Calculated properties

When interstitial H in 3C-SiC in F-43m (charge -1) is calculated with r2SCAN meta-GGA, the d(H–Si) for the 4 closest Si atoms is 1.81 Å, the stretching force constant between hydrogen and each of its 4 nearest silicon atoms is 0.0 eV/Å², the d(H–C) for the 6 closest C atoms is 2.23 Å and the stretching force constant between hydrogen and each of its 6 nearest carbon atoms is 3.2 eV/Å².

We ran r2SCAN meta-GGA on H_Si in Si-I (relaxed off-site H, interstitial–vacancy-like configuration, defect charge +1) and found that its interatomic distance between H and the closest of the silicon atoms neighboring it or its unrelaxed position is 1.48 Å, its length of each of the 2nd through 4th shortest H–Si contacts, counting neighbors of H and of its unrelaxed position is 2.88 Å and its H–Si distance (5th to 7th nearest Si among the neighbors of H and of its initial site) is 3.11 Å.